Simulation summary

With SevenNet-l3i5 (machine-learned potential), we obtain for FePtNi (Amm2) (remark: doubtful: it relaxed to a cell whose proportions differ from the given one's by over 8%) a shear modulus (Hill average) of 39.43 GPa, a Young's modulus (Hill average) of 108.0 GPa, a Poisson's ratio (Hill average) of 0.370, a longitudinal speed of sound in a polycrystal of 3.773 km/s, a transverse speed of sound in a polycrystal of 1.714 km/s and an elastic Debye temperature of 246.1 K.